First-principles data

* La₂NiPtGa₄Al₈ (I4/mmm): DFT-PBEsol elastic stiffness constant C33 172.0 GPa, elastic stiffness constant C44 65.44 GPa, Poisson's ratio ν_H in the Hill approximation 0.246, longitudinal sound velocity v_l (polycrystalline) 5.534 km/s, polycrystalline transverse sound velocity 3.210 km/s, θ_D from the mean sound velocity 403.8 K
* La₃Ag₃Si₂Ge (P6̄2m), using the Gd₃Ag₃Si₂Ge cell parameters: DFT-PBEsol elastic stiffness constant C33 196.2 GPa, elastic stiffness constant C44 80.81 GPa, Poisson's ratio ν_H in the Hill approximation 0.335, longitudinal sound velocity v_l (polycrystalline) 4.786 km/s, polycrystalline transverse sound velocity 2.386 km/s, θ_D from the mean sound velocity 293.9 K
* ScSCl (R3m): HSE06+D3 elastic stiffness constant C33 17.29 GPa, elastic stiffness constant C44 3.40 GPa, Poisson's ratio ν_H in the Hill approximation 0.329
* FeGa₆Ge₂ (P6̄2m), using the FeAl₆Ge₂ cell parameters: DFT-PBEsol elastic stiffness constant C33 143.1 GPa, elastic stiffness constant C44 40.09 GPa, Poisson's ratio ν_H in the Hill approximation 0.337, longitudinal sound velocity v_l (polycrystalline) 4.527 km/s, polycrystalline transverse sound velocity 2.244 km/s, θ_D from the mean sound velocity 299.3 K